Computed values

Within DFT (PBEsol), a (11-20)-oriented Ru2Ir2CuAl3 surface [R-3m, rhombohedral] (6.3 Å film) is found to have an E_surf of 2.5 J/m².
Within DFT (PBEsol), a (111)-oriented YbIn3 surface [Pm-3m, cubic] (7.9 Å film) is found to have an E_surf of 0.8 J/m².
Within r2SCAN+rVV10, a (100)-oriented SrCo2N2 surface [I4/mcm, tetragonal] (12.0 Å film) is found to have an E_surf of 2.3 J/m².
Within DFT (PBEsol), a (001)-oriented PdNi4 surface [C2/m, monoclinic] (15.9 Å film) is found to have an E_surf of 2.8 J/m².
Within DFT (r2SCAN), a (100)-oriented TiPd2Sn surface [I4/mmm, tetragonal] (4.3 Å film) is found to have an E_surf of 1.4 J/m².
a (101)-oriented FeSi2 surface [P4/mmm, tetragonal] (11.9 Å film) was studied in MACE-MPA-0 (machine-learned potential), where its E_surf equals 1.7 J/m².
Within DFT (r2SCAN), a (100)-oriented CdSnZn2Te4 surface [I-4, tetragonal] (9.8 Å film) is found to have an E_surf of 0.3 J/m².
a (100)-oriented Hf4Ru3Ir surface [I4/mmm, tetragonal] (9.1 Å film) was studied in hybrid DFT (HSE06) (remark: doubtful: it includes the strain energy of another functional's geometry), where its E_surf equals 2.2 J/m².
Within DFT (PBEsol), a (11-20)-oriented La2ZnPtO6 surface [R-3, rhombohedral] (5.7 Å film) is found to have an E_surf of 1.2 J/m².
Within hybrid DFT (HSE06), a (10-11)-oriented Mg2Hf2Pt3 surface [R-3m, rhombohedral] (11.7 Å film) (remark: doubtful: it includes the strain energy of another functional's geometry) is found to have an E_surf of 1.8 J/m².
Within vdW-DF2, the (110) surface of CaV3O8 [C2/m] (4.7 Å film) (remark: doubtful: it includes the strain energy of another functional's geometry) is found to have an E_surf of 0.6 J/m².
a (001)-oriented CaPdIn2 surface [Cmcm, orthorhombic] (3.9 Å film) was studied in DFT (r2SCAN), where its E_surf equals 1.1 J/m².